{"compound": "LaGaSe2", "space_group": "Pm", "system": "v(Se)⁰ center (next to 2 Ga), 24-atom supercell", "method": "HSEsol", "calculated maximum bandgap in the neighbourhood of the Fermi energy [eV]": 0.637, "calculated energy gap between occupied and unoccupied states [eV]": 0.637}
{"compound": "LaPtGaN", "space_group": "P4/nmm", "system": "Ga(Pt)⁰ center, 32-atom supercell", "method": "r²SCAN", "electronic DOS in a window of about ±0.4 eV centered on the Fermi energy [states/eV per atom]": 0.313}
{"compound": "Cu2ZnSiS4", "space_group": "Pmn21", "system": "Ca substituting for Cu, 1 in 8", "method": "r²SCAN", "cell parameter a [angstrom]": 7.525, "b-axis lattice constant [angstrom]": 6.503, "unit-cell parameter c [angstrom]": 6.114, "average distance from the dopant site to its 4 nearest neighbors [angstrom]": 2.648, "volumetric strain based on volume per atom [%]": 4.381}
{"compound": "Co2Ge(100) slab", "space_group": "Pnma", "system": "d_slab = 7.4 Å", "method": "r²SCAN", "E_vac − E_F [eV]": 4.5}
{"compound": "Hg2Zn2OF6", "space_group": "Fd-3m", "system": "v(O)⁰ center, 44-atom supercell", "method": "GGA-PBEsol", "calculated maximum bandgap in the neighbourhood of the Fermi energy [eV]": 1.399, "calculated energy gap between occupied and unoccupied states [eV]": 1.399}
{"compound": "YCu2Al3", "space_group": "P6/mmm", "system": "Zn substituting for Al, 1 in 18", "method": "GAM", "remark": "doubtful: it includes the strain energy of another functional's geometry", "substitutional energy [eV]": 0.0}
{"compound": "ThPt2B2C", "space_group": "I4/mmm", "method": "SOGGA", "remark": "doubtful: it includes the strain energy of another functional's geometry", "formation energy per atom [eV per atom]": -0.7}
{"compound": "MgCoO3", "space_group": "R-3", "system": "(10-11) surface, 8.1 Å film", "method": "GGA-PBEsol", "calculated band gap [eV]": 0.0}
{"compound": "Ca2Zn3", "space_group": "Immm", "system": "(100) surface, 4.4 Å film", "method": "r²SCAN", "remark": "doubtful", "electronic DOS in a window of about ±0.2 eV centered on the Fermi energy [states/eV per atom]": 0.960}
{"compound": "GaAl5As4Sb2", "space_group": "P3m1", "system": "Zn(Al) center (site 2 of 5), 1-in-20 replacement", "method": "HSE", "remark": "doubtful", "calculated maximum bandgap in the neighbourhood of the Fermi energy [eV]": 1.005, "total magnetization of the cell [μ_B]": 0.000, "largest atomic spin magnetic moment [μ_B]": 0.000}
{"compound": "Zr4IrPt", "space_group": "P4/mcc", "method": "r²SCAN", "remark": "doubtful: the average over energy may be far from the value at the Fermi level itself, and can even change the other way", "electronic DOS in a window of about ±0.4 eV centered on the Fermi energy [states/eV per atom]": 1.098}
{"compound": "Mg3CdO4", "space_group": "Pmn2_1", "system": "Ca(Mg) center (site 2 of 2), 1-in-12 replacement", "method": "B1WC", "calculated maximum bandgap in the neighbourhood of the Fermi energy [eV]": 3.437, "calculated energy gap between occupied and unoccupied states [eV]": 3.437}
{"compound": "CaSc4Se5", "space_group": "C2/m", "system": "Hf(Sc) center (site 1 of 2), 1-in-12 replacement", "method": "GGA-PBEsol", "substitutional energy [eV]": 1.6}
{"compound": "MgZr3N4", "space_group": "I4/mmm", "method": "r²SCAN", "formation energy per atom [eV per atom]": -1.8}
{"compound": "NaIBr2(11-20) slab", "space_group": "P6_3/mmc", "system": "d_slab = 4.6 Å", "method": "GGA-PBEsol", "surface formation energy [J/m^2]": 0.1}
{"compound": "CrFe5Ni6", "space_group": "C2/m", "method": "GGA-PBEsol", "remark": "doubtful", "cell parameter a [angstrom]": 12.13, "b-axis lattice constant [angstrom]": 4.904, "unit-cell parameter c [angstrom]": 4.338, "mass density [g/cm^3]": 8.801, "average nearest-neighbor distance ⟨d_NN⟩ [angstrom]": 2.441, "lattice angle β of the conventional cell [deg]": 91.72}